Computed values

a regular Si-Si bond with added F near the interface of SiO2 on relaxed Si0.5Ge0.5(001), 0.7 Å into the Si0.5Ge0.5 from interface 2
functional: DFT (r2SCAN)
remark: one site in one model; not checked against measurements
binding energy of F relative to an interstitial F 8.8 Å into the Si₀.₅Ge₀.₅, E_F at the VBM of Si₀.₅Ge₀.₅ (positive = bound): 0.87 eV